DFT results

r²SCAN+rVV10 predicts that adsorbed NO on a dried amorphous SiO2 surface having strained, exposed Si atoms and 1.4 free OH groups per nm² (coverage 0.69 per nm², intact) (remark: this method missed its lab check; one small patch, and a learned potential made the glass; the surface is metastable, as it has a lower form) has an adsorption energy (negative if bound) of -0.26 eV.